Within r2SCAN+rVV10, the reaction O(g) → O(surface) on initially bare Pd(111), after adsorbing 22.9 O per nm² (0.79 nm² cell) (remark: this method missed its lab check; a rebuilt layer, which a real surface needn't reach; its electronic state is in doubt; r2SCAN+rVV10's magnetism here may be an artefact) is found to have a ΔE$_r$ averaged over coverage from 0 to this value of -3.67 eV.

A Mo$_{Ga}$ center in beta-gallium oxide (on Ga bonded to 6 O at 2.00 Å on average, magnetization 0 μB per cell at charge +3 and 1 μB per cell at charge +2, not the lowest-energy form at charge +3) was studied in DFT-HSE06 (remark: such values missed their lab check), where its reorganisation energy λ for q = +3, starting at the q = +2 equilibrium geometry equals 1.06 eV, its Huang–Rhys factor in charge state +3, starting from the geometry of charge state +2 equals 28, its effective vibrational quantum ħΩ at charge +3 along the generalized coordinate Q between charge states +3 and +2 equals 32 meV, its reorganisation energy λ for q = +2, starting at the q = +3 equilibrium geometry equals 1.13 eV, its Huang–Rhys factor in charge state +2, starting from the geometry of charge state +3 equals 29 and its effective vibrational quantum ħΩ at charge +2 along the generalized coordinate Q between charge states +3 and +2 equals 33 meV.

An ordered monolayer of the phosphonic acid C10H6F17O3P (R-PO(OH)2 → RPO3H* + ½ H2, R = 1H,1H,2H,2H-perfluorodecyl) on adsorbate-free Rh(111) surface (molecular coverage 2.3 nm⁻², 1 per periodic cell) was studied in r2SCAN+rVV10 on rev-vdW-DF2 geometries (remark: not checked against measurements), where its energy change per molecule on reaction of the gas with the uncoated surface (negative if energy is released) equals -2.17 eV and its surface work function prior to functionalisation equals 5.24 eV.

Within HSE06 on r2SCAN geometries, an O atom (neighbours Ga at 1.83 Å (which has 3 O), Zn at 1.99 Å (4 O), Zn at 2.20 Å (5 O), Zn at 2.21 Å (5 O); 2.95 Å from the defect) at an O vacancy with one H 3.4 Å away (charge 0; as H on metal; the missing O was bonded to 1 Ga and 3 Zn; the metals nearest to the vacant site are Ga at 1.6 Å, Zn at 1.9 Å, Zn at 2.4 Å, Zn at 2.5 Å and Zn at 3.3 Å) in a-Ga-Zn-O (cation ratio Ga:Zn = 1:5) (remark: a learned potential made the glass; the structure isn't a minimum in HSE06; this form is never the stable one in HSE06) is found to have a s-orbital spin population in the atom's PAW sphere of 0.005 electrons and an atomic p spin population (PAW sphere) of 0.065 electrons.